First-principles data

Crystal  Space group  System  Method  Remark  Result
YAG (Y3Al5O12)  Ia-3d  interstitial B  r2SCAN with HSE06 band edges  a lower state may be missing; the host's gap may be too narrow  (0/+1) thermodynamic transition level above the valence band edge 5.31 eV; donor ionization energy (0/+1) 0.94 eV; acceptor ionization energy (−1/0) 5.60 eV; (−1/0) thermodynamic transition level below the conduction band edge 0.65 eV
HfO₂  Pca2₁, No. 29  substitutional Mg on the Hf site neighboring substitutional Si on the Hf site, in its lowest form at each charge  HSE  the supercell may bias an open shell's anisotropy; not checked against measurements  strain derivative of the defect formation energy, dE_f/dε, for biaxial tension in the (001) plane, q = -3, EF at the VBM -131 meV/%; first derivative of the defect formation energy with respect to tensile strain, [100] uniaxial stress, q = -3, Fermi level pinned at the top of the valence band 16 meV/%
ZnGaInO₄  P2/m, No. 10  substitutional N on the O site neighboring substitutional W on the In site, with its cations ordered, in its lowest form at each charge  HSE  not checked against measurements  minimum principal component of the elastic dipole tensor, charge state +2, Fermi level at the valence band maximum (positive for expansion) -5.9 eV; P2 (principal elastic dipole components ordered P1 ≤ P2 ≤ P3, positive = expansive), q = +2, EF = E_VBM -1.0 eV; largest principal value of the elastic dipole tensor in charge state +2 with the Fermi level at the VBM (positive for lattice expansion) 13.2 eV
amorphous SiO₂ with 4.1×10¹⁴ OH/cm²  -  reaction O-H* + Mo(NtBu)2(NMe2)2 → O-Mo(NtBu)2(NMe2)* + HNMe2 (Mo(NtBu)2(NMe2)2 = bis(tert-butylimido)bis(dimethylamido)molybdenum) at a full inhibitor layer of (dimethylamino)trimethylsilane (bound by SiMe3(NMe2) + H* → SiC3H9* + C2H7N; 2.8 per nm²), 1.45 nm² cell, gas at 10 Pa  transition-state theory on HSE06-D3(BJ)//r2SCAN+rVV10  not checked against measurements; one patch of a glass that a learned potential made; the slab has a lower form; with estimated vibrations  Arrhenius activation energy of the reaction from the adsorbed state at 250 °C 2.32 eV; log10 k_fwd (k_fwd in s⁻¹, adsorbed reactant) at 250 °C -14.5; log10 of the backward rate constant (s⁻¹) at 250 °C 11.5; log10 of the reaction probability at 250 °C -28.3
dissociation of adsorbed CH₂CCH₂ into adsorbed CH₂CCH and H on Ru(0001)  -  -  RPBE//rev-vdW-DF2  -  forward barrier Ea,fwd, referenced to the adsorbed reactant 0.44 eV; saddle-point energy with respect to the gaseous reactant -1.02 eV
gas-phase reaction TeMe2 + H2O → TeMe(OH) + CH4  -  -  CCSD(T)//PBE0-D3(BJ)  not checked against measurements  ΔH_rxn at 298 K 19.2 kJ/mol
enol-Hacac adsorbed on clean GaN(101̄0)  -  coverage 1.01 per nm², reacted: split into C5H7O2 (on Ga) and H (on N), 1 O-H bond opened  r2SCAN+rVV10  not checked against measurements; other products may be lower  adsorption energy of the reacted state relative to the gas-phase molecule (negative if exothermic) -3.63 eV
clean NiSi(010) with adsorbed SiH₃Cl, face indexed in Pnma with b the shortest axis  -  coverage 0.89 per nm², intact  rev-vdW-DF2  not checked against measurements; may include a relaxation of the slab itself; partly dissociated, with a bond stretched by over 18%; the thin slab distorts; the surface is metastable, as it has a lower form; at best metastable, as a reacted form is lower in r2SCAN+rVV10  adsorption energy, negative when adsorption is favourable -1.00 eV
F in place of one Mo atom 3.0 Å below the Mo(100) surface  -  F relaxes off the site  BEEF-vdW on rescaled rev-vdW-DF2 geometries  the same calculation in rev-vdW-DF2 missed its lab check on pure metals  energy to replace one molybdenum atom with fluorine, referred to gaseous HF less half a molecule of H₂ and to solid molybdenum 3.54 eV; segregation energy E_seg with respect to the same type of site at a depth of 4.6 Å (negative if this site is favoured) -0.65 eV
[Zn(H₂P₂O₇)(H₂O)₄] (solvent: water)  -  octahedral, singlet, ligand bound by 2 phosphoryl O, protonated at phosphoryl O ×2; ligand, in any protonation state: pyrophosphate  B3LYP-D4/C-PCM with no outer waters  -  largest harmonic wavenumber 3828 cm-1
Al/Co-terminated CoAl(110) with adsorbed Al(CH₃)Cl₂  -  -  rev-vdW-DF2  this method missed its lab check on binding energies; some starts fell apart, so it may be short-lived  Gibbs free energy change on adsorption (harmonic) at 200 °C and 10 Pa -0.47 eV; Gibbs free energy change on adsorption (harmonic) at 300 °C and 10 Pa -0.21 eV; Gibbs free energy change on adsorption (harmonic) at 400 °C and 10 Pa 0.04 eV
initially bare Si0.5Ge0.5(100), with buckled dimers (p(2×2)), after adsorbing 4.9 Br per nm²  -  removal of one surface atom as GeBr4(g), 1.23 nm² cell  RPBE//r2SCAN+rVV10  not checked against measurements; an upper bound; one random arrangement of the alloy  minimum removal energy over the sites sampled, any ligands coming from the surface 4.63 eV
Si₃N₄ (amorphous, 4.3 NH₂ + 4.3 NH per nm²)  -  Hf atom (bonded to 4 Br, and to 2 N of the surface) of intact adsorbed HfBr4, coverage 0.86 per nm²  r2SCAN ΔSCF on r2SCAN+rVV10 geometries  not checked against measurements; one small patch, and a learned potential made the glass; the surface is metastable, as it has a lower form; at best metastable, as a reacted form is lower; less sure, as electrons probably drifted into a level that the hole pulls down; less sure for a transition metal in a compound  Hf 4f7/2 core-level shift with respect to Hf bound to 4 Br atoms in gaseous HfBr₄ -2.78 eV; final-state contribution to the Hf 4f7/2 core-level shift relative to Hf bonded to 4 Br in gas-phase HfBr₄ -1.17 eV
Ni(111) with adsorbed CH₃CH₂CH  -  -  rev-vdW-DF2  -  sum of net atomic Bader charges over the adsorbate -0.30 e; change in work function due to adsorption of one adsorbate per 0.85 nm² -0.64 eV; top harmonic vibrational frequency of the adsorbed species 3015 cm-1
AlN  P6₃mc, No. 186  In substituting for Al at the I1 intrinsic stacking fault on (0001), charge 0  r²SCAN  not checked against measurements  ΔE_seg (site adjacent to the fault plane, nearest position, negative = segregation favored) -0.084 eV; ΔE_seg (most favorable site near the fault, negative = segregation favored) -0.101 eV; Δγ per 1% of sites (dilute random solution estimate) -1.3 mJ/m²
second transition state in the aqueous cleavage of the Si-O bond of SiF3-OSiH3 (a cluster model of SiO2) by F⁻ with NH4⁺  -  3 further explicit waters, etchant at 1 mol/L, its parts already together, associative path; at this point: Si-O forms  ωB97M-V/SMD//B3LYP-D4  -  Wiberg bond order (WBO) of the silicon–oxygen bond to the leaving group 0.64; q_IAO(central Si) 2.02 e; IAO charge q(O) of the leaving atom -1.01 e; Wiberg bond index of the forming Si–O bond 0.07
amorphous In-Ga-Zn oxide (In:Ga:Zn = 5:1:6)  -  Zn atom (with a share of the trapped electrons; neighbours O at 1.96, 1.98 and 2.01 Å; nearest metal Zn at 2.39 Å; 6.14 Å from the defect) at interstitial H (charge -1; as a hydroxyl; nearest metals Zn at 2.3 Å, Zn at 2.4 Å, Zn at 2.8 Å, Zn at 2.8 Å and In at 2.8 Å)  LAK ΔSCF on r2SCAN geometries  not checked against measurements; a learned potential made the glass; it may ionize in a larger cell; metals trap two of the electrons, and in HSE06 such forms are almost never as stable as charge +1; includes a lasting rearrangement of the glass; without the cell's charged background, about 0.2 eV higher per unit of positive charge  Zn 2p core-level shift (CLS) from the mean Zn binding energy in the pristine film -0.03 eV
substitutional Ag on one Si site 2.7 Å below the Si-terminated IrSi(011) surface  -  axes b < a < c  rev-vdW-DF2  -  height of Ag relative to the top atomic plane of the clean surface -2.44 Å; off-centre displacement of the silver atom 0.24 Å; shortest Ag–Ir distance 2.64 Å; shortest Ag–Si distance 2.88 Å; Ag Bader charge 0.07 e; maximum host-atom displacement 0.48 Å
gaseous ZnCl(NH2)  -  name: amidochlorozinc  ωB97X-D3(BJ)  -  net Hirshfeld charge on the Zn atom 0.55 e; net Hirshfeld charge on the Cl atom -0.31 e; Hirshfeld charge of the amido ligand -0.24 e
amorphous In-Ga-Zn-O (In:Ga:Zn = 1:4:1)  -  O atom (bonded to 3 Ga; 2.91 Å from the defect) at an O vacancy (charge +2; the missing O was bonded to 1 In and 2 Ga; nearest metals Ga at 2.4 Å, In at 2.5 Å, Ga at 2.9 Å, Ga at 2.9 Å and Ga at 3.3 Å)  HSE06 on r2SCAN geometries  such values missed their lab check; a learned potential made the glass  C_Q (e²qQ/h) of ¹⁷O 5.08 MHz
H/Si(100)-(2×1) (1 H per dimer atom, then H → Cl at 5.1 nm⁻²)  -  recoil ejection of SiCl from the surface, kick along the outward normal to the group SiCl as a whole, which has 3 Si-Si bonds to the surface and whose Si lies 1.93 Å below the highest atom, 1.18 nm² cell at 0 K, one trajectory after a recoil of 9.554 eV  r2SCAN molecular dynamics  -  height gain of the SiCl after 9.71 fs 0.51 Å; height gain of the SiCl after 20.17 fs 1.01 Å; height gain of the SiCl after 33.78 fs 1.55 Å; height gain of the SiCl after 49.14 fs 2.03 Å; height gain of the SiCl after 68.94 fs 2.54 Å; height gain of the SiCl after 93.14 fs 3.04 Å
gaseous W(CO)2(NO)⁻  -  singlet, anion of: dicarbonyl(nitrosyl)tungsten  B2GP-PLYP-D3(BJ)//ωB97X-D3(BJ)  a ground state's spin is unsure  ΔE_elec(triplet − singlet) -0.10 eV
gas-phase reaction Al(dmap)(CH3)2 → Al(CH3N(CH3)CH2CH(CH2)O)(CH3) + CH4  -  dmap: 1-dimethylamino-2-propoxide  RPBE//PBE0-D3(BJ)  the same calculation in ωB97M-V missed its lab check on main-group barriers  ΔH‡_298 (single step) 260.2 kJ/mol
1H-NbS₂ monolayer, free-standing, with one top-side S point vacancy and one Au atom  -  -  rev-vdW-DF2  not checked against measurements  through-sheet diffusion barrier from above, starting at the landing site 3.22 eV; penetration barrier from below, relative to the landing site 3.22 eV
gaseous Ir(SiH3)(CO)4  -  name: tetracarbonyl(silyl)iridium  PBE0-D3(BJ)//ωB97X-D3(BJ)  not checked against measurements  IP_vert 9.10 eV; adiabatic ionization potential 7.84 eV; electron affinity (adiabatic) 1.06 eV; E(neutral) − E(anion) at the anion's equilibrium geometry 2.21 eV
gamma-InSe  -  substitutional Ge on the Se site, on the 3a site with 3 In neighbours at a mean 2.65 Å  DD-RSH-CAM  -  zero-phonon line for hole capture in charge state -1 0.77 eV; relaxation energy for hole capture in charge state -1 0.24 eV; average phonon energy ⟨ħω⟩ for hole trapping at a defect of charge -1 12 meV; lower bound on the electron–phonon coupling strength (Huang–Rhys S) for hole capture at defect charge -1 19.7; ΔEb (classical, nonradiative hole capture, q = -1) 0.30 eV; luminescence band maximum for radiative capture of a hole by the defect with charge -1 0.54 eV
ion-pair production in the gas phase (e + BOBr → Br⁺ + BO⁻ + e)  -  -  CCSD(T)//ωB97X-D3(BJ)  not checked against measurements  thermodynamic energy threshold E_thr at 0 K 13.45 eV
uncovered (111) face of copper  -  O atom (bonded to C, and to Cu of the surface) of intact adsorbed benzaldehyde, coverage 1.14 per nm²  PBEsol ΔSCF on r2SCAN+rVV10 geometries  not checked against measurements  core-level O 1s binding-energy shift (relative to O bonded to C in gaseous benzaldehyde, after adding the adsorbate-free surface's work function) -2.15 eV
cleavage of the GeCl₂–Cl bond in gas-phase GeCl₃  -  -  B2GP-PLYP-D3(BJ)//ωB97X-D3(BJ)  not checked against measurements  bond dissociation energy at 0 K 1.91 eV
uncovered (111) face of rhodium  -  O atom (in O2; bonded to O, and to Rh of the surface) of reacted O3 (split into O (on Rh) and O2 (on Rh)), coverage 1.01 per nm²  RPBE ΔSCF on r2SCAN+rVV10 geometries  other products may be lower  O 1s core-electron binding energy (CEBE) from EF on a scale anchored to one measured line 530.60 eV
anatase TiO2 with 3 Zr for Ti in 8 formula units  -  one quasi-random cell, stress-free, space group P2, the ideal anatase cell's axes a ≤ b  r2SCAN+rVV10  not checked against measurements  a 3.858 Å; b 3.858 Å; c lattice parameter 10.015 Å; volume per f.u. 37.26 Å3; maximum absolute deviation of the lattice angles α, β, γ from 90° 0.3 degrees
one N atom replacing one O atom in a-In₂O₃  -  mean over sites, Fermi level at the conduction band minimum, against ½N2 and ½O2  HSE  a learned potential made the glass; not checked against measurements, and a related check on crystals missed  defect formation energy, q = +1 4.90 eV; defect formation energy, q = -1 4.39 eV